At the RPBE//rev-vdW-DF2 level, SiFI* on Si/Ti-terminated Ti$_5$Si$_3$(0001) (remark: the same calculation in rev-vdW-DF2 missed its lab check; the program warned about an electronic state) shows a formation energy relative to HF(g), SiH$_4$(g), HI(g) and H$_2$(g) of -2.81 eV.

According to r2SCAN+rVV10, the reaction W-O + NH3 → W-NH2 + H-O of one molecule with one W-O bond in amorphous WO3 (at one 1.7 Å bond picked as typical, with the attacked W bonded to 5 O, and the leaving O to 1 W) (remark: this method missed its lab check on reaction energies; a learned potential made the glass; its cells are open ones, with large voids; the search is unsure in glasses with a metal; the attacked bond doesn't fully break) has a ΔE$_{rxn}$ (vs. free molecule + empty glass, negative = favourable) of -0.43 eV.

At the HSE06 level, hafnium on the zirconium site neighboring tantalum on the zirconium site in monoclinic ZrO$_2$ (charge 0, spin 1/2, about C1 symmetry, nucleus: O with 1 Ta at 2.15 Å and 3 Zr at 2.18 to 2.29 Å, 2.15 Å from the atom with the most spin) shows a ¹⁷O HFC principal value A$_{ii}$ (lowest in magnitude) of 5.39 MHz, a ¹⁷O principal hyperfine coupling constant (middle by magnitude) of 6.17 MHz, a ¹⁷O principal hyperfine coupling constant (largest in magnitude) of -6.72 MHz and a core-polarisation term of the isotropic ¹⁷O HFCC of 1.81 MHz.

According to r2SCAN+rVV10, the band of the Si-O stretch of OH bonded to Si (one mode per cell) at the reacting site after the step O-SiMe3* + MgCp2 → O-Mg(C5H5)* + Si(C5H5)Me3 (earlier: SiMe3(NMe2) binds at O-H and loses NMe2 as HNMe2) on α-cristobalite SiO$_2$(101) with a single-silanol density of 4.9 nm⁻² (1.6 nm² per periodic cell) (remark: not checked against measurements; the product may have lower forms) has an infrared intensity per cell for polarization perpendicular to the surface of 68 km/mol.

According to r2SCAN on HSE06 geometries, hafnium on the silicon site neighboring a vacancy on the nitrogen sublattice in beta-Si$_3$N$_4$ [P6$_3$/m] (charge 0, spin 1/2, on the N site with 3 Si at a mean 1.73 Å, about Cs symmetry, nucleus: N with 3 Si at 1.72 to 1.75 Å, 3.52 Å from the atom with the most spin, mean of 2 alike) (remark: in a test radical the isotropic part was over 25% off the all-electron value) has a ¹⁴N isotropic hyperfine coupling constant of 13.1 MHz and a dipolar hyperfine coupling T of ¹⁴N (A∥ = A$_{iso}$ + 2T) of 2.26 MHz.

At the G0W0@ωB97X-D3(BJ)//ωB97X-D3(BJ) level, gaseous CH3CF=CH2 (name: 2-fluoropropene) shows a BE of occupied level 7 (levels counted from the highest, degeneracies grouped) of 17.0 eV, a BE of occupied level 8 (levels counted from the highest, degeneracies grouped) of 17.1 eV and a BE of occupied level 9 (levels counted from the highest, degeneracies grouped) of 19.8 eV.

At the RPBE//rev-vdW-DF2 level, NiCl adsorbed on Al-terminated NiAl(100) (remark: the same calculation in rev-vdW-DF2 missed its lab check) shows a formation energy w.r.t. Ni(s) + HCl(g) + H$_2$(g) of -2.01 eV.

At the r2SCAN level, a selenium divacancy in zinc-blende ZnSe (defect charge of +2) (remark: such values missed their lab check, which had only other elements) shows a defect-induced change in the 3d binding energy of one selenium atom 4.0 Å from the center of the defect (initial-state model, relative to the perfect crystal) of 0.92 eV, an initial-state chemical shift of the zinc 2p binding energy, referenced to the perfect host, for the atom with the 3rd highest value among 3 distinct kinds located 4.1 Å from the centre of the defect of 0.41 eV, an initial-state Zn 2p core-level binding energy shift relative to the pristine crystal for an atom 4.1 Å from the defect center (2nd highest value among 3 inequivalent site types at that distance) of 0.95 eV, a Zn 2p binding energy shift from the defect-free crystal in the initial-state approximation, for one atom 4.1 Å from the defect centre (highest value of 3 site types at this distance) of 1.04 eV, a defect-induced change in the 2p binding energy of one zinc atom 4.2 Å from the center of the defect (initial-state model, relative to the perfect crystal) of 1.16 eV and an initial-state Zn 2p core-level binding-energy shift relative to the perfect crystal, averaged over 2 atoms 4.4 Å from the defect center of 0.43 eV.

At the HSE06 on r2SCAN+rVV10 geometries level, the tetragonal polymorph of HfO$_2$ (P42/nmc) with 6.25% of its cation sites taken by Si and 6.25% by Ce (fully relaxed Hf$_{28}$Si$_2$Ce$_2$O$_{64}$ supercell, one special quasi-random structure) (remark: not checked against measurements; the tetragonal cell is distorted, and is tetragonal only on average) shows a highest occupied level relative to that of the polar Pca2_1 phase, aligned at the anions of -0.15 eV and an anion-aligned conduction band edge, with the polar Pca21 phase's conduction band edge as zero of -0.26 eV.

At the HSE06 on r2SCAN geometries level, an In atom (bonded to 6 O and 1 H; to 6 O without the defect; 2.28 Å from the defect) at an O vacancy holding two H (charge 0; as two H on metals; the missing O was bonded to 2 In and 1 Zn; nearest metals Zn at 1.9 Å, In at 2.2 Å, In at 2.4 Å, Zn at 3.2 Å and In at 3.4 Å) in amorphous In-Zn oxide (In:Zn = 5:1) (remark: such values missed their lab check, which had only other elements; a learned potential made the glass; the structure isn't a minimum in HSE06) shows a ¹¹⁵In nuclear quadrupole coupling constant (C_Q) of -299 MHz.

According to r2SCAN+rVV10, the band of the twist of NH2 bonded to Hf and Si (one mode per cell) at the reacting site after the step N-H* + Hf(NEtMe)4 → N-Hf(NEtMe)3* + HNEtMe on (NH$_2$ + H)/Si(100)-(2×1) with one pair on every dimer and all pairs oriented alike along the row (1.2 nm² per periodic cell) (remark: not checked against measurements; the product may have lower forms) has an infrared intensity per cell for polarization perpendicular to the surface of 0.1 km/mol.

According to HSE06 on r2SCAN geometries, the recoil ejection of C from the surface of 4H-SiC(0001), with one H on each top Si atom (kick 25° from the outward normal at a random open azimuth to the C atom, which has 4 C-Si bonds to the surface and lies 2.10 Å below the highest atom, 0.98 nm² cell at 0 K) (remark: not checked against measurements) has an energy required to fully detach neutral C without re-optimisation of any atomic positions of 13.40 eV.

According to HISS, near-interface Zn_Hf in an a-HfO$_2$/a-InGa$_3$Zn$_2$O$_8$ stack (located 2.5 Å from interface 2 within amorphous HfO$_2$, 6 O nearest neighbours, E$_F$ at VBM(a-InGa$_3$Zn$_2$O$_8$), μ referenced to hcp Zn, hcp Hf) (remark: one site in one model; not converged with the cell's size; a hybrid's energy for a metal is a doubtful reference; not checked against measurements) has a formation energy (q = -1) of 11.22 eV.

According to optB88-vdW on rev-vdW-DF2 geometries, an ordered monolayer of the phosphonic acid C10H6F17O3P (R-PO(OH)2 → RPO3H* + ½ H2, R = 1H,1H,2H,2H-perfluorodecyl) on bare Pt(111) (3.75 molecules per nm², 1 per cell) (remark: not checked against measurements; noisy by about 0.05 eV) has a work function of the unfunctionalized surface of 6.00 eV.

According to PBEsol on r2SCAN geometries, Be on Al's site in Al3Sc [Pm-3m] (rich limits set by the pure elements or spontaneous vacancies, ignoring other compounds) (remark: not checked against measurements) has a defect formation energy of dissolved Be, Al-rich chemical potentials, bulk Be reference of 0.71 eV and a defect formation energy of dissolved Be, Sc-rich chemical potentials, bulk Be reference of 0.07 eV.

According to r2SCAN+rVV10, the reaction Si-F + H2S → Si-SH + HF of one molecule with one Si-F bond in fluorosilicate glass (SiOF) with 7 atomic percent fluorine (model composition Si$_{36}$F$_8$O$_{68}$) (one 1.58 Å bond sampled as typical, leaving F initially bonded to 1 Si, attacked Si lying 1.58 Å from its F neighbour and 1.61, 1.61 and 1.61 Å from its three O neighbours) (remark: this method missed its lab check on reaction energies; the glass is a bond-switching model) has an E(reacted glass) + E(gas-phase by-product) − E(pristine glass) − E(gas-phase reactant) of 1.00 eV.